When the reaction O-H* + HfCp2Me2 → O-Hf(C5H5)2Me* + CH4 (HfCp2Me2 = bis(cyclopentadienyl)dimethylhafnium) on methylated amorphous SiO2 as a model for SiOCH, with 2.8 Si–CH3 nm⁻² and 1.4 OH nm⁻² (1.45 nm² supercell) is calculated with rev-vdW-DF2//r²SCAN+rVV10 (remark: not checked against measurements; one patch of a glass that a learned potential made; the slab may have a lower form), the reaction energy (from the separated reactants to the adsorbed products) is -2.68 eV, the reaction energy (from the separated reactants to the separated products) is -2.53 eV and the desorption energy of the gaseous product is 0.16 eV. We ran HSE06 on r²SCAN+rVV10 geometries on polar orthorhombic ZrO2 doped with 6.25% Al (cation-site basis) with both compensating (1.56%) and uncompensated (3.12%) vacancies on the O sites (0 GPa, one Zr30Al2O61 quasirandom supercell, spatially uniform +P to −P switching, tetragonal pathway) (remark: not checked against measurements) and found that its switching barrier is 69.7 meV per formula unit. We ran r²SCAN+rVV10 on a ruthenium interstitial in 2H-WSe2 (space group P63/mmc) (remark: this charge state isn't settled) and found that its Bader charge of the Ru atom (defect charge 0) is 0.20 e. We ran RPBE//rev-vdW-DF2 on Mo(CO)2(ads) → Mo(CO)(ads) + CO(ads) on Mo(321) (remark: the saddle has no imaginary mode on a rigid slab) and found that its activation barrier from the adsorbed reactant is 0.60 eV. We ran r²SCAN on Fe replacing Ag at the coherent twin interface with (111) twin plane in Ag (space group Fm-3m) (remark: an electronic state is unsure) and found that its magnetic moment of Fe (on the site nearest the fault plane) is 3.16 μB and its magnetic moment of Fe (far from the fault) is 3.15 μB. When gaseous AlCl3(NMe3) (name: trichloro(trimethylamine)aluminium) is calculated with ωB97X-D3(BJ), the zero-point energy is 3.544 eV. When iridium on the silicon site in α-Si3N4 (space group P31c) (substitutional on Wyckoff letter c (multiplicity 6), nitrogen coordination number 4, mean neighbour distance 1.74 Å) is calculated with G₀W₀@r²SCAN + r²SCAN relaxation energies (remark: spin-orbit coupling matters here, and is left out; less sure for a partly filled d or f shell; an unsure finite-size correction; a charge may not be stable; the host's gap may be too narrow; not converged with the cell's size; not checked against measurements), the transition level above valence band (-2/-3) is 4.79 eV. When Al on In's site in free-standing monolayer InSe is calculated with rev-vdW-DF2 (remark: not checked against measurements), the formation energy when neutral (from fcc Al and solid In) is -0.56 eV. We ran r²SCAN+rVV10 on Mo(C6H6)2(ads) on bare β-phase Mo2N(001) (0.69 intact molecules per nm²) (remark: partly dissociated, with a bond stretched by over 18%; the surface is metastable, as it has a lower form) and found that its shortest bond from adsorbate C to surface Mo is 2.26 Å, its shortest bond from adsorbate H to surface Mo is 2.08 Å, its shortest bond from adsorbate Mo to surface N is 2.06 Å, its largest change in Mo-C bond length on adsorption is 0.953 Å, its largest change in C-C bond length on adsorption is 0.070 Å and its largest change in C-H bond length on adsorption is 0.059 Å. We ran RPBE//r²SCAN+rVV10 on the removal of one surface atom as PBr3(g) on initially bare (110)-oriented InP after a surface uptake of 4.1 × 10¹⁴ HBr/cm² (1.47 nm² surface cell) (remark: not checked against measurements; an upper bound) and found that its removal energy (at the easiest site found, with any ligands taken from the surface) is 3.72 eV. We ran DLPNO-CCSD(T)/CBS//B3LYP-D4 plus ωB97M-V/SMD solvation on Si–N bond cleavage in Si(NH2)(OH)2-NHSiH3 (silicon nitride cluster model) via acid hydrolysis with aqueous H3O⁺ (3 added explicit waters, c(etchant) = 1 mol/L, along the associative path) (remark: this method missed its lab check; in ωB97M-V/SMD it lies below a neighboring minimum, so is no barrier from that side) and found that its Gibbs energy of the second transition state relative to the separated reactants (H transfer, 25 °C) is 0.6 kJ/mol. When gaseous AlH2Me⁻ (doublet, anion of: dihydrido(methyl)aluminium) is calculated with ωB97X-D3(BJ), the Hirshfeld charge on the Al atom is -0.14 e, the Hirshfeld charge on each lone H on the central Al is -0.25 e, the Hirshfeld charge on the methyl ligand is -0.37 e, the Hirshfeld spin population on the Al atom is 0.83, the Hirshfeld spin population on each lone H on the central Al is 0.04 and the Hirshfeld spin population on the methyl ligand is 0.09.